Computed values

gas-phase dissociative ionization e⁻ + nOctSH → CH3CH2CH2CH2CH2CH2CH2⁺ (rearranged) + CH2SH + 2 e⁻, parent molecule: 1-octanethiol; PBE0-D3(BJ)//ωB97X-D3(BJ) (remark: not checked against measurements); 0 K thermochemical threshold energy: 10.18 eV
gas-phase negative ion formation via e⁻ + (CF₃)₂CO → CF₃C(O)CF₂⁻ + F, parent molecule: hexafluoroacetone; r²SCAN-D4//ωB97X-D3(BJ) (remark: not checked against measurements); 0 K thermochemical threshold energy: 2.28 eV
gas-phase DEA channel SiO(OH) + e⁻ → SiO⁻ + OH; CCSD(T)//ωB97X-D3(BJ) (remark: not checked against measurements); 0 K thermochemical threshold energy: 2.47 eV
the gas-phase dissociative ionization e⁻ + CrOBr3 → CrBr3⁺ + O + 2 e⁻; r²SCAN-D4//ωB97X-D3(BJ) (remark: not checked against measurements; a ground state's spin is unsure); 0 K thermochemical threshold energy: 14.02 eV
gas-phase dissociative electron attachment e⁻ + Zn(Me-amd)2 → Zn(Me-amd) + Me-amd⁻, Me-amd: N,N'-dimethylacetamidinato; PBE0-D3(BJ)//ωB97X-D3(BJ) (remark: not checked against measurements); 0 K thermochemical threshold energy: 2.00 eV
gas-phase dissociative ionization e⁻ + SiH3(NMe2) → SiH3 + NMe2⁺ + 2 e⁻; CCSD(T)//ωB97X-D3(BJ) (remark: not checked against measurements; a ground state's spin is unsure; the ion is taken intact, though it has a lower isomer); 0 K thermochemical threshold energy: 12.77 eV
gas-phase dissociative ionization e⁻ + Si(OH)(OMe)3 → Si(OMe)3⁺ + OH + 2 e⁻; r²SCAN-D4//ωB97X-D3(BJ) (remark: not checked against measurements); 0 K thermochemical threshold energy: 11.84 eV
gas-phase dissociative ionization e⁻ + Ta(NEt)Cl3 → Ta(NEt)Cl2⁺ + Cl + 2 e⁻; B2GP-PLYP-D3(BJ)//ωB97X-D3(BJ) (remark: not checked against measurements); 0 K thermochemical threshold energy: 12.62 eV